Crystal	Symmetry	Case	Theory	Remark	Result	experiment
rhombohedral ScGeTe3	R-3	-	r²SCAN	-	G-modulus 13 GPa; elastic modulus (E) 31 GPa	-
tetragonal Fe2Co	I4/mmm	-	r²SCAN	-	maximum on-site magnetic moment 2.94 μ_B; net magnetization 2.52 T; modulus of the electron spin polarization P(E_F) 13 %; ferromagnetic stabilization energy relative to the lowest competing magnetic order 279 meV per magnetic atom	Fe2Co (phase not stated): saturation magnetisation 2.43 T (298 K, saturation induction, approximate composition)
tetragonal ZnGa2GeP4	I-42m	-	r²SCAN	-	density ρ 4.15 g/cm^3; energy relative to competing phases 1 meV/atom; E_coh 3.48 eV atom⁻¹	-
orthorhombic MnCo2B4	Immm	-	r2SCAN, quasi-harmonic to first order	-	r2SCAN-calculated average linear thermal expansivity at T = 300 K 7.6 10⁻⁶/K; r²SCAN mean coefficient of linear thermal expansion (CLTE) between 300 and 1000 K 9.7 10⁻⁶/K; average Grüneisen parameter at 300 K (r2SCAN) 1.52; α_V B_T (300 K, r²SCAN) 5.72 MPa/K	-
hexagonal Sc8Hf3TaN12	P63/mmc	-	r²SCAN	-	volume per atom 11 Å³/atom	-
rhombohedral MgSi2As2Br2	R-3m	-	r2SCAN+rVV10	-	net magnetization 0.0 μB/atom	-
Cs3CuSiTe4	Cm	-	r²SCAN	-	volume per atom 43 Å³/atom	-
rhombohedral CaPbFeNbO6	R3	-	r2SCAN+U	-	maximum on-site magnetic moment 3.98 μ_B; net magnetization 0.00 T; ferromagnetic stabilization energy relative to the lowest competing magnetic order -19 meV per magnetic atom	-
tetragonal HgPdPt2S4	P42/mmc	-	r²SCAN	-	volume per atom 20 Å³/atom	-
orthorhombic KNaGa2Bi2Sb6	Pmn21	(013) surface	r2SCAN+rVV10	may be polar	surface energy γ 0.6 J m-2	-
monoclinic ZnN2O2F4	C2/m	-	r2SCAN+rVV10	-	volume per atom 12 Å³/atom	-
rhombohedral BaFe3NiP12	R-3	start: HSE06	G0W0@HSE06 with spin-orbit coupling	-	G₀W₀ margin of the topological class 0.29 eV; E_inv (G0W0, negative for inverted bands) 0.29 eV	-
B5As4P	I-4	temperature: 300	Boltzmann equation in PET-MAD, on a structure that the potential relaxed and DFT didn't	-	direction-averaged lattice thermal conductivity at 300 K from the phonon BTE with a machine-learning interatomic potential 258.14 W m⁻¹ K⁻¹; lattice contribution to the thermal conductivity at 300 K, maximum over all directions (Boltzmann transport, machine-learnt potential) 260.47 W m⁻¹ K⁻¹; lattice thermal conductivity along the least conductive direction at 300 K (BTE, machine-learned potential) 256.98 W m⁻¹ K⁻¹; κ_L anisotropy (max/min) at 300 K from the phonon BTE with an ML potential 1.01; directionally averaged lattice thermal conductivity κ_L of the isotopically pure crystal at 300 K from the phonon BTE with an ML potential 268.17 W m⁻¹ K⁻¹; average phonon broadening relative to mode frequency at 300 K from the BTE with a machine-learning force field 0.11 %	-
SrLaC4	P2/c	-	r2SCAN, from the optical spectrum	-	intraband plasma energy ħω_p 3.28 eV	-
Gd5Sc3O12	P-1	-	r²SCAN	without LO-TO splitting	highest phonon wavenumber at q = 0 (without LO–TO splitting) 655 cm⁻¹	-
Na4Pd2O	Pmma	-	r²SCAN	-	net magnetization 0.0 μB/atom	-
monoclinic K7NaNb8O16F16	Pm	-	r2SCANh, of the electrons alone, at long wavelengths	-	refractive index 1.748; optical anisotropy Δn 0.395	-
orthorhombic Ca2Pb	Pnma	-	r²SCAN	-	volume per atom 33 Å³/atom	-
rhombohedral Rb2Sn2O3	R-3m	-	HSE06	-	theoretical VBM–CBM gap 1.6 eV	-
monoclinic MgTaVCoIr2Sb3	Cm	-	r²SCAN	-	ΔE_f -0.5 eV atom⁻¹	-
Rb3ReO5	P21/c	-	r2SCAN0	-	theoretical VBM–CBM gap 5.3 eV	-
CuSi2N3	Cmc21	-	HSE06	-	theoretical min. direct gap 3.79 eV; density ρ 4.52 g/cm^3; energy relative to competing phases 106 meV/atom	-
trigonal TiTa2	P-3m1	(11-20) surface	r2SCAN+rVV10	-	surface energy γ 2.6 J m-2	-
orthorhombic Y4Pt4O13	Imm2	-	r²SCAN	-	density ρ 8.60 g/cm^3; energy relative to competing phases 75 meV/atom; E_coh 5.84 eV atom⁻¹	-
rhombohedral Sb2TeSe2	R3m	-	HSE06	-	theoretical min. direct gap 0.78 eV	-
orthorhombic Mn2Fe3Ga3	Pmmm	-	phonons alone in PBEsol, with the spins held in order, at 300 K	-	electron mean free path due to electron-phonon scattering at 300 K 10.4 nm; phonon contribution to the electrical resistivity at 300 K 33.55 μΩ cm	-
rhombohedral LiFe2Rh3O8	R-3m	-	r2SCAN+U	-	volume per atom 11 Å³/atom	-
triclinic YScSi2O4N2	P-1	-	r²SCAN	-	volume per atom 12 Å³/atom	-
tetragonal BeAl2SiN4	I-4	(110) surface	r²SCAN	may be polar	surface energy γ 2.9 J m-2	-
tetragonal ZnGaAlS4	I-4	-	Meep, on r2SCAN with the gap of HSE06	-	wire-grid polarizer extinction ratio at 193 nm 34.5 dB; transmittance of the wire-grid polariser at a wavelength of 193 nm 18 %	-
orthorhombic LuMgCrO4	Imma	temperature: 300	Boltzmann equation in r2SCAN	-	average phonon linewidth-to-frequency ratio at 300 K from the Boltzmann transport equation with r2SCAN 1.12 %; coherence fraction κ_C/(κ_P + κ_C) at 300 K from r2SCAN BTE calculations 1.58 %	-
GeSiAs2	R3m	-	HSE06	-	hole Fermi surface complexity factor (HSE06) 1.7; minimum effective mass of holes over all directions at the HSE06 level 0.11 mₑ; largest eigenvalue of the HSE06 hole effective mass tensor 0.73 mₑ; minimum same-k energy spacing between the topmost valence band and the next near the valence band maximum in HSE06 0.91 eV; assured N_v*K* for holes (HSE06) 1.7; assured hole DOS mass m_dh calculated with the HSE06 hybrid functional 0.38 mₑ	-